Simulation summary

r2SCAN meta-GGA predicts that Rh2CuAl3 (P4/mmm, no. 123) has a principal component of the electric field gradient at the rhodium site of 1.54 ×10²¹ V/m², a η of the EFG at Rh of 0.00, a principal component of the electric field gradient at the copper site of -1.02 ×10²¹ V/m², a η of the EFG at Cu of 0.00, a modulus of the copper nuclear quadrupole coupling e²Qq/h of 5.42 MHz and a highest Cu NQR frequency of 2.71 MHz. r2SCAN+U+rVV10 predicts that Cs3Tl3CrBr8 (C2/m) has a VB effective density of states at 300 K of 4.1e+20 per cm³, an energy offset ΔE to the next same-spin valence band of 0.64 eV and an absolute energy difference between the majority- and minority-spin VBMs of 0.87 eV. r2SCAN+U+rVV10 gives V(CO3)2 (vanadium(IV) carbonate) (P-1, no. 2) a hole effective mass m_h* at 13° from the (100) normal of 1.9 m₀, a hole mass along an axis tilted 18° from [11−1] of 5.1 m₀ and a hole mass along an axis tilted 22° from [011] of 16 m₀. r2SCAN meta-GGA gives La2RuPd (P4/mmm, no. 123) a modulus of the ruthenium nuclear quadrupole coupling e²Qq/h of 44.6 MHz, a highest Ru NQR frequency of 13.4 MHz, a principal component of the electric field gradient at the palladium site of -0.34 ×10²¹ V/m², a η of the EFG at Pd of 0.00, a modulus of the palladium nuclear quadrupole coupling e²Qq/h of 5.44 MHz and a highest Pd NQR frequency of 1.63 MHz.